DFT results

Crystal; Space group; Case; Theory; Remark; Atomic volume [Å³/atom]
RbLiMg3O4; Cm; -; PBEsol; -; 12.7
Cd3Zn2Se2Te3; R3m; -1.5% biaxial strain in the (0001) plane; Stillinger-Weber (force field); -; 28.6
V2GaC; R3m; -; MACE-MPA-0 (machine-learned potential); -; 12.0
Tl4O4Cl2IBr; Fmm2; -; r²SCAN+D3(BJ); -; 23.0
BaMoAsO6; P312; -; PBEsol; doubtful; 14.4
trigonal C₆HfSi₃Ta₂; #156; -; HSE06; -; 12.5
CeSnO4; P4/mmm; 1 + 1 superlattice; PBEsol; -; 12.2
tetragonal MgPt₆Sn; #123; -; MACE-MPA-0 (machine-learned potential); -; 16.1